Simulation summary

According to DFT-r2SCAN, Ca2Au3Ga6 in P-62m has an elastic constant (C11) of 127 GPa, an elastic constant (C12) of 62.7 GPa, an elastic constant (C13) of 53.1 GPa, an elastic constant (C33) of 93.6 GPa and an elastic constant (C44) of 26.9 GPa.
According to DFT-r2SCAN, monoclinic Ga₂Ag₈Mg in C2/m, monoclinic has an elastic constant (C44) of 48.4 GPa, an elastic constant (C55) of 14.6 GPa, an elastic constant (C66) of 44.0 GPa, an elastic constant (C15) of -10.3 GPa, an elastic constant (C25) of -2.2 GPa and an elastic constant (C35) of 9.2 GPa.
According to DFT-r2SCAN, monoclinic In₄Zn₂Y₃ in C2/m, monoclinic has an elastic constant (C11) of 140 GPa, an elastic constant (C12) of 41.8 GPa, an elastic constant (C13) of 25.9 GPa, an elastic constant (C22) of 151 GPa, an elastic constant (C23) of 40.9 GPa and an elastic constant (C33) of 130 GPa.
According to DFT-r2SCAN, monoclinic Zr₂Sc₃ in C2/m, monoclinic has an elastic constant (C46) of -0.7 GPa.
According to DFT-r2SCAN, brannerite-type V₂MgO₆ has an elastic constant (C44) of 59.6 GPa, an elastic constant (C55) of 50.4 GPa, an elastic constant (C66) of 55.7 GPa, an elastic constant (C15) of -14.0 GPa, an elastic constant (C25) of -41.2 GPa and an elastic constant (C35) of -49.0 GPa.
According to DFT-r2SCAN, monoclinic Al₈Pd₃La₃ in C2/m, monoclinic has an elastic constant (C44) of 55.7 GPa, an elastic constant (C55) of 31.7 GPa, an elastic constant (C66) of 40.3 GPa, an elastic constant (C15) of -12.6 GPa, an elastic constant (C25) of -15.0 GPa and an elastic constant (C35) of 16.8 GPa.
At the r2SCAN+rVV10 level, monoclinic C₁₀H₁₆ClNO in P2₁, monoclinic shows an elastic constant (C11) of 19.5 GPa, an elastic constant (C12) of 9.6 GPa, an elastic constant (C13) of 7.0 GPa, an elastic constant (C22) of 14.6 GPa, an elastic constant (C23) of 9.1 GPa and an elastic constant (C33) of 21.0 GPa.
At the r2SCAN+U level, triclinic SrCaFeP₂O₈ in P1̄, triclinic shows an elastic constant (C24) of -1.1 GPa, an elastic constant (C25) of 3.2 GPa, an elastic constant (C26) of 8.7 GPa, an elastic constant (C34) of 13.0 GPa, an elastic constant (C35) of 8.0 GPa and an elastic constant (C36) of 2.9 GPa.
At the DFT-r2SCAN level, monoclinic MoY₂O₆ shows an elastic constant (C11) of 204 GPa, an elastic constant (C12) of 72.7 GPa, an elastic constant (C13) of 90.9 GPa, an elastic constant (C22) of 213 GPa, an elastic constant (C23) of 78.5 GPa and an elastic constant (C33) of 246 GPa.
At the r2SCAN+rVV10 level, triclinic C₁₆H₁₂Ag₂N₈ in P1̄, triclinic shows an elastic constant (C45) of -0.3 GPa, an elastic constant (C46) of -2.8 GPa and an elastic constant (C56) of -0.7 GPa.
According to DFT-r2SCAN, tetragonal Sn₂Ti₆O in I4/mmm, tetragonal (remark: elastically unstable) has an elastic constant (C11) of 246 GPa, an elastic constant (C12) of 33.6 GPa, an elastic constant (C13) of 101 GPa, an elastic constant (C33) of 181 GPa, an elastic constant (C44) of 70.4 GPa and an elastic constant (C66) of -4.4 GPa.
At the DFT-r2SCAN level, Mg5NiRh4 in P4/mmm shows an elastic constant (C11) of 181 GPa, an elastic constant (C12) of 89.0 GPa, an elastic constant (C13) of 89.8 GPa, an elastic constant (C33) of 185 GPa, an elastic constant (C44) of 77.1 GPa and an elastic constant (C66) of 80.1 GPa.